When Pd₂CoSi₆ in P3̄m1, #164 (constrained to the CoNi₂Si₆ lattice) is calculated with r²SCAN, the computed band-gap energy is 0.00 eV. We ran DSH+SOC on K2PbSeTe in P21/m and found that its computed band-gap energy is 1.88 eV. When ZnPb₂SeTe₂ in I4̄m2, #119 is calculated with HSE, the computed band-gap energy is 1.14 eV. When ZnCdSn2P3Sb in P1 (on the lattice of MgZnSn2P3Sb) is calculated with HSE, the computed band-gap energy is 0.95 eV. We ran HSE on Y₆Sb₃Te₂Se in C2/m, #12 and found that its computed band-gap energy is 0.00 eV. We ran HSE06+D3 on SiBr₃ in R3̄, #148 (at 3 GPa) and found that its computed band-gap energy is 5.13 eV. When Mo2SSe3 in P-3m1 is calculated with rVV10, the computed band-gap energy is 0.00 eV. We ran HSE on Zn₅S₃Te₂ in C2, #5 and found that its computed band-gap energy is 2.56 eV. When anatase-type SnO₂ is calculated with B1WC, the computed band-gap energy is 3.20 eV. In the lab, SnO2 (P42/mnm) shows a band gap of 3.5 eV (approximate). We ran BEEF-vdW on CsMgSbBr6 in P312 (at 3 GPa) and found that its computed band-gap energy is 2.76 eV. When Bi₃SbTe₄S₂ in Pm, #6 is calculated with r2SCAN+D4, the computed band-gap energy is 0.52 eV. We ran HSE on AuCrZr₂ in Fm3̄m, #225 (constrained to the Zr₂MoAu lattice) and found that its computed band-gap energy is 0.00 eV. We ran HSE03+SOC on Zr₅HfC₃N₃ in P3m1, #156 and found that its computed band-gap energy is 0.00 eV. We ran HSE on ZrCs₂BrCl₅ in Cm, #8 and found that its computed band-gap energy is 4.56 eV. We ran DFT-LDA on Al₃Ga₅TeSe₇ in P3m1, #156 (biaxially strained by -0.75% in the (0001) plane) and found that its computed band-gap energy is 0.43 eV. When InSbSeTe2 in C2/m is calculated with HSE12s, the computed band-gap energy is 0.26 eV.